Simulation summary

1. monoclinic HfO₂, scandium–nitrogen complex (Sc_Hf–N_O), charge +1, spin 1/2, on the O site with 3 Hf at a mean 2.08 Å, about C1 symmetry, nucleus: Hf with 6 O at 2.05 to 2.24 Å and 1 N at 2.22 Å, 2.22 Å from the atom with the most spin: DFT-HSE06 (remark: the isotropic part lacks core polarization) isotropic hyperfine coupling constant of ¹⁷⁷Hf -18.9 MHz, ¹⁷⁷Hf dipolar HFC A_dip (A∥ = A_iso + 2A_dip) -0.95 MHz